## rutile VO2 in P42/mnm, (110) surface, 6.4 Å film
DFT (PBEsol) results
density of electronic states g(E) within roughly 0.2 eV on either side of the Fermi level: 0.390 states/eV per atom
spin polarisation near the Fermi level: 53.62 %
max. atomic spin moment m<sub>s</sub>: 0.837 Bohr magnetons

## K4BeP2 in R-3m, (11-20) surface, 8.3 Å film
HSEsol results
EA: 2.09 eV

## Cu<sub>8</sub>In in I4/mmm, (100) surface plane, 15.5 Å film
BEEF-vdW results
remark: doubtful: it includes the strain energy of another functional's geometry
surface energy per unit area: 1.38 J/m2

## Pt<sub>8</sub>In<sub>2</sub>P in Cmmm
hybrid DFT (HSE06) results
density of electronic states g(E) within roughly 0.4 eV on either side of the Fermi level: 0.371 states/eV per atom